Computed values

Sr<sub>3</sub>PBr<sub>3</sub> in I4<sub>1</sub>32, cubic by r²SCAN+rVV10 → phonon cut-off frequency ν<sub>max</sub> 277 1/cm, frequency of the highest longitudinal optical (LO) mode at the Γ point 277 1/cm, DOS-weighted average phonon frequency ω<sub>av</sub> 120 1/cm, Debye characteristic temperature from the first moment of the phonon spectrum 230 K, largest phonon DOS gap 52 1/cm, phonon zero-point energy E<sub>ZP</sub> 22.3 meV/atom
AlGeTe<sub>3</sub> in P-31m, trigonal by r²SCAN+rVV10 → phonon cut-off frequency ν<sub>max</sub> 302 1/cm, frequency of the highest longitudinal optical (LO) mode at the Γ point 301 1/cm, DOS-weighted average phonon frequency ω<sub>av</sub> 142 1/cm, Debye characteristic temperature from the first moment of the phonon spectrum 273 K, largest phonon DOS gap 28 1/cm, phonon zero-point energy E<sub>ZP</sub> 26.5 meV/atom
LuCu<sub>2</sub>O<sub>4</sub> in I4<sub>1</sub>/a, tetragonal by r²SCAN → phonon cut-off frequency ν<sub>max</sub> 665 1/cm, DOS-weighted average phonon frequency ω<sub>av</sub> 349 1/cm, Debye characteristic temperature from the first moment of the phonon spectrum 670 K, largest phonon DOS gap 0 1/cm, phonon zero-point energy E<sub>ZP</sub> 65.0 meV/atom, specific heat at constant volume at 298 K 0.368 J g⁻¹ K⁻¹
Tb(OH)2Cl in P21/m by r²SCAN+rVV10 → phonon cut-off frequency ν<sub>max</sub> 3744 1/cm, frequency of the highest longitudinal optical (LO) mode at the Γ point 3744 1/cm, DOS-weighted average phonon frequency ω<sub>av</sub> 741 1/cm, Debye characteristic temperature from the first moment of the phonon spectrum 1421 K, largest phonon DOS gap 2862 1/cm, phonon zero-point energy E<sub>ZP</sub> 137.8 meV/atom
Nd<sub>3</sub>Au<sub>3</sub>Bi<sub>4</sub> in I-43d, cubic by r²SCAN+rVV10 → phonon cut-off frequency ν<sub>max</sub> 143 1/cm, DOS-weighted average phonon frequency ω<sub>av</sub> 89 1/cm, Debye characteristic temperature from the first moment of the phonon spectrum 170 K, largest phonon DOS gap 0 1/cm, phonon zero-point energy E<sub>ZP</sub> 16.5 meV/atom, specific heat at constant volume at 298 K 0.132 J g⁻¹ K⁻¹
CaPd(CO<sub>3</sub>)<sub>2</sub> in R-3, rhombohedral by r²SCAN → phonon cut-off frequency ν<sub>max</sub> 1520 1/cm, frequency of the highest longitudinal optical (LO) mode at the Γ point 1520 1/cm, DOS-weighted average phonon frequency ω<sub>av</sub> 543 1/cm, Debye characteristic temperature from the first moment of the phonon spectrum 1042 K, largest phonon DOS gap 295 1/cm, phonon zero-point energy E<sub>ZP</sub> 101.0 meV/atom
PbPo in Fm-3m by r²SCAN+rVV10 → phonon cut-off frequency ν<sub>max</sub> 99 1/cm, frequency of the highest longitudinal optical (LO) mode at the Γ point 93 1/cm, DOS-weighted average phonon frequency ω<sub>av</sub> 57 1/cm, Debye characteristic temperature from the first moment of the phonon spectrum 110 K, largest phonon DOS gap 0 1/cm, phonon zero-point energy E<sub>ZP</sub> 10.7 meV/atom
Rb<sub>2</sub>ZnBr<sub>4</sub> (rubidium tetrabromozincate) in P2<sub>1</sub>/c, monoclinic by r²SCAN+rVV10 → phonon cut-off frequency ν<sub>max</sub> 243 1/cm, frequency of the highest longitudinal optical (LO) mode at the Γ point 243 1/cm